First-principles data

* α-cristobalite SiO2(101) with 4.9 single silanols per nm², reaction O-AlBr2* + H2O → O-AlBr(OH)* + HBr (co-reactant's ligand exchange; following O-H* + AlBr3 → O-AlBr2* + HBr; the grafted Al is bonded to one O and one OH of the surface), 1.63 nm² cell: rev-vdW-DF2//r²SCAN+rVV10 (remark: r2SCAN+rVV10 missed its lab check on barriers; a higher saddle may lie on the way; a lower path may exist; the products lie above the transition state; the saddle covers only part of the step) activation energy from the adsorbed state 1.13 eV, transition-state energy relative to the separated reactants 0.14 eV, effective activation barrier E_eff (maximum height of any state above any preceding state, desorption included) 1.55 eV